Crystal & Space group & Functional & Remark & Formation energy [eV/atom] \\
\hline
Na2LaBiSe4 & P2/m & r²SCAN+D4 & doubtful: it includes the strain energy of another functional's geometry & -1.43 \\
cubic Fr$_{2}$LuInI$_{6}$ & Fm$\bar{3}$m & PET-MAD-S 1.6 (machine-learned potential) & - & -1.58 \\
monoclinic HfV$_{2}$PtS$_{8}$ & C2/m & SevenNet-0 (machine-learned potential) & - & -0.83 \\
hexagonal Y$_{3}$PdAl$_{3}$Si$_{2}$ & P$\bar{6}$2m & r2SCAN meta-GGA & - & -0.86 \\